Computed values

Crystal & Symmetry & Case & Functional & Remark & γ_surf [J/m²] \\
\hline
hexagonal BaMo₃Te₃ & P6₃/m & (0001) face, 4.6 Å thick film & DFT-r2SCAN & - & 0.64 \\
Ir5InGa4 & P4/mmm & (110) surface, 4.2 Å film & DFT-PBEsol & - & 1.78 \\
Ca3Pd4Bi2 & C2/m & (110) surface, 8.4 Å film & DFT-r2SCAN & - & 0.86 \\
MoZnInF6 & P312 & (11-20) surface, 11.0 Å film & MACE-MPA-0 (machine-learned potential) & - & 0.49 \\
orthorhombic BaMgSi & Pnma & (0 1 0) face, 11.9 Å thick film & DFT-PBEsol & - & 0.82 \\
Pb3Sn2SeTe4 & I4/mmm & (100) surface, 4.5 Å film & DFT-HSE06 & doubtful: it includes the strain energy of another functional's geometry & 0.15 \\
monoclinic ZnInGa & C2/m & (0 0 1) face, 6.0 Å thick film & DFT-PBEsol & - & 0.78 \\
tetragonal SrMnGe & P4/nmm & (1 0 0) face, 7.9 Å thick film & DFT-r2SCAN & doubtful: it includes the strain energy of another functional's geometry & 1.01 \\
Co2Pt2NiAl & P4mm & (110) surface, 7.6 Å film & DFT (LDA) & doubtful: it includes the strain energy of another functional's geometry & 2.85 \\
cubic BaSrIn & F4̄3m & (1 1 0) face, 14.4 Å thick film & r²SCAN+SOC & doubtful: it includes the strain energy of another functional's geometry & 0.45 \\
cubic MnFe₂Ga & Fm3̄m & (1 1 0) face, 4.0 Å thick film & DFT-r2SCAN & not the ground state; doubtful: it includes the strain energy of another functional's geometry & 2.05 \\
cubic HfPtCuIn & F4̄3m & (1 1 0) face, 9.1 Å thick film & TM & doubtful: it includes the strain energy of another functional's geometry & 1.88 \\
tetragonal Rb₂PBr₅ & I4mm & (1 0 0) face, 11.6 Å thick film & PET-OMat-S (machine-learned potential) & - & 0.07 \\
SrCa5Zn6 & Cmmm & (100) surface, 7.8 Å film & BEEF-vdW & doubtful: it includes the strain energy of another functional's geometry & 0.68 \\
monoclinic K₅H₃F₂ & C2/m & (1 0 0) face, 11.1 Å thick film & DFT-PBEsol & - & 0.42 \\
CaAu2Si2 & I4/mmm & (100) surface, 10.8 Å film & TM & doubtful: it includes the strain energy of another functional's geometry & 1.19 \\